First-principles data

* Sc<sub>4</sub>RhTe (space group Pnma, No. 62): r2SCAN+rVV10 shear modulus of elasticity 40 GPa, Young's modulus (Y) 103 GPa
* LiCu2O2 (space group Pnma): r²SCAN shear modulus of elasticity 48 GPa, Young's modulus (Y) 124 GPa